{"formula": "(111) face of germanium capped with hydrogen atoms", "case": "neutral Al atom on Ge's site, 1.25 nm² surface cell", "xc": "RPBE//r2SCAN+rVV10", "remark": "r2SCAN+rVV10 missed its lab check", "segregation energy from the eighth atomic layer to the top atomic layer (negative if favourable) [eV]": 0.12, "ΔE_seg from layer 8 to layer 2 (negative values favour segregation) [eV]": 0.07, "8th-to-3rd-layer segregation energy (negative if favourable) [eV]": 0.01, "E_seg, L8 → L4 (negative if favorable) [eV]": 0.02, "8th-to-top-layer segregation energy including loss of the site's H as ½ H2(g), negative if favoured [eV]": 0.51}